Simulation summary

We ran DFT (r2SCAN) on amorphous indium zinc oxide (In:Zn = 2:1 in atomic ratio) with interstitial hydrogen (In–H–In bridge in charge state -1, bonds of 1.87 and 1.92 Å, min. H···O separation 2.59 Å) (remark: a learned potential made the glass; this method's wavenumbers just missed their lab check) and found that its highest harmonic vibrational frequency of H is 1399 cm⁻¹ and its Bader charge of the hydrogen atom is -0.45 e.